crystal & case & functional & remark & core-level C 1s binding-energy shift (relative to C bonded to 2 H and 2 C in gaseous Ir(MeCp)(chd), after adding the adsorbate-free surface's work function) [eV] \\
\hline
pristine iridium (111) substrate & C atom (bonded to 2 H and 2 C; one of 2 alike) of intact adsorbed (1,3-cyclohexadiene)(methylcyclopentadienyl)iridium, adsorption density 0.98 nm⁻² & RPBE ΔSCF on r²SCAN+rVV10 geometries & not checked against measurements; partly dissociated, with a bond stretched by over 18%; the hole is probably overscreened in this small cell; a charge-transfer final state, so the main line may lie higher & 0.44 \\